First-principles data

r2SCAN+rVV10 shifted to the HSE06 gap predicts that Rb2SnI6 (space group Fm-3m) has an α at 589 nm (direct transitions only) of 7.7 per μm and a η_max of an ideal 0.5 μm thick solar cell (direct transitions only) of 13.4 %. r2SCAN+rVV10 gives Pu₃K₂Cl₈ (space group C2/m, #12) an effective density of states in the valence band at 300 K of 1.5e+20 per cm³ and a spacing between the uppermost valence band and the next one of like spin of 0.17 eV.